DFT results

At the r²SCANh level, Sn₃Sc₅ [P6₃/mcm] shows a net spin moment of 0.00 Bohr magnetons per atom. At the AM05 level, monazite-type CePO₄ shows a net spin moment of 0.17 Bohr magnetons per atom. According to r²SCAN+rVV10, Ni2NbAl [Fm-3m] has a net spin moment of 0.00 Bohr magnetons per atom. At the vdW-DF2 level, InHfPd₂ [Fm3̄m] shows a net spin moment of 0.00 Bohr magnetons per atom. At the r²SCAN+rVV10 level, β-FeSO₄ (remark: in its own antiferromagnetic order) shows a net spin moment of 0.00 Bohr magnetons per atom. According to BLYP, cubic Laves phase Co₂Hf has a net spin moment of 0.38 Bohr magnetons per atom. At the PBE+D3 level, NaMnF3 [Pnma] (remark: in its own antiferromagnetic order) shows a net spin moment of 0.00 Bohr magnetons per atom. At the rev-vdW-DF2 level, B19 PtTi shows a net spin moment of 0.00 Bohr magnetons per atom. According to LAK, rocksalt TiN [Fm3̄m] has a net spin moment of 0.00 Bohr magnetons per atom. According to rev-vdW-DF2, spinel Cr₂CdO₄ [Fd3̄m] (remark: in its own antiferromagnetic order) has a net spin moment of 0.00 Bohr magnetons per atom. At the rVV10 level, GaMnFe₂ [Fm3̄m] (remark: in its own antiferromagnetic order) shows a net spin moment of 0.00 Bohr magnetons per atom. According to rVV10, Pd₂EuSi₂ [I4/mmm] (remark: in its own antiferromagnetic order) has a net spin moment of 0.00 Bohr magnetons per atom.